We ran HSE on Mg1 V5 (No. 65) (using the V₅Al cell parameters) and found that its density of electronic states g(E) within roughly 0.2 eV on either side of the Fermi level is 0.658 states/eV per atom.

When Co1 Mn1 (No. 51) (under 2 GPa pressure) is calculated with HSE12, the density of electronic states g(E) within roughly 0.2 eV on either side of the Fermi level is 0.388 states/eV per atom and the mean carrier speed at the Fermi energy is 6.514 10⁵ m/s.

We ran GGA-PBEsol on Mg1 Si2 Sr1 Zn1 (No. 119) and found that its density of electronic states g(E) within roughly 0.2 eV on either side of the Fermi level is 0.277 states/eV per atom, its GH is 40.88 GPa, its E_Hill is 100.5 GPa, its stiffness matrix element C11 is 110.9 GPa, its stiffness matrix element C12 is 32.82 GPa and its stiffness matrix element C13 is 38.48 GPa.

When Cu1 Mo1 Ti1 (No. 129) (+1.5% biaxial strain parallel to (100), zero out-of-plane strain) is calculated with GGA-PBEsol, the density of electronic states g(E) within roughly 0.2 eV on either side of the Fermi level is 0.540 states/eV per atom, the direction-averaged ωp is 4.505 eV, the ρ0λ averaged over transport directions is 11.43 10⁻¹⁶ Ω m², the total energy per atom referenced to zero strain is 8.372 meV per atom and the average in-plane stress (tensile positive) is 6.016 GPa.

When Pt2 S2 Te4 Zr1 (No. 156) (under 1.5 GPa pressure) is calculated with rVV10, the density of electronic states g(E) within roughly 0.2 eV on either side of the Fermi level is 0.462 states/eV per atom.

When Ag1 Au1 Ca1 Mg1 Zn1 (No. 20) is calculated with HSE, the density of electronic states g(E) within roughly 0.2 eV on either side of the Fermi level is 0.405 states/eV per atom.

When TaPt5 (C2/m) (-3% biaxial strain in the (001) plane) is calculated with DFT-LDA, the density of electronic states g(E) within roughly 0.2 eV on either side of the Fermi level is 0.617 states/eV per atom.

We ran rMS-RPBEl on Si6 V1 W2 (No. 69) and found that its density of electronic states g(E) within roughly 0.2 eV on either side of the Fermi level is 0.307 states/eV per atom.